With rev-vdW-DF2, we obtain for a V_Mo× center in intermetallic NbMoAl₁₀ [R3̄] (48-atom supercell, referenced to the pure elements) (remark: doubtful: it includes the strain energy of another functional's geometry) a formation energy of 2.77 eV.

With PET-MAD-S 1.6 (machine-learned potential), we obtain for a neutral Li-on-Mg antisite (site 7 of 7) in LiMg14Sn [Amm2] (32-atom cell, from the pure elements) a formation energy of -0.07 eV.

Calculations on a V_Ta× center (next to 4 As and 2 P) in ordered TaAs₀.₅P₀.₅ [Imm2] (36-atom supercell, referenced to the pure elements) with MACE-MPA-0 (machine-learned potential) yield a formation energy of 1.99 eV.

With PBEsol, we obtain for a C_N× center (site 2 of 2) in C1 N3 Ti4 [R3̄m] (32-atom supercell, referenced to the pure elements) a formation energy of 1.84 eV.

With PBEsol, we obtain for a V_B× center in B1 Hf1 N1 Ti1 [R3m] (28-atom supercell, referenced to the pure elements) a formation energy of 0.26 eV.

With r2SCAN+rVV10, we obtain for a V_In× center in ordered In₀.₅GaAl₀.₅O₃ [R3] (40-atom supercell, referenced to the pure elements) (remark: doubtful: it includes the strain energy of another functional's geometry) a formation energy of 8.72 eV.

Calculations on a neutral Zr vacancy in C15 ZrMo2 [Fd-3m] (24-atom cell, Zr-rich) with AM05 (remark: doubtful: it includes the strain energy of another functional's geometry) yield a formation energy of 5.95 eV.

With PBE, we obtain for a V_Ru× center (site 2 of 2) in ordered W₀.₅Mo₀.₅Ru₃ [P6̄m2] (24-atom supercell, referenced to the pure elements) (remark: doubtful: it includes the strain energy of another functional's geometry) a formation energy of 2.42 eV.